GaAl3P4 (gallium aluminum phosphide) (P-43m, No. 215), substitutional gadolinium on the gallium site (Gd_Ga), ordered alloy
functional: r2SCAN
distance from the Gd atom to its nearest neighbour, P (charge 0): 2.68 Å
displacement of the Gd atom from the lattice site (charge 0): 0.03 Å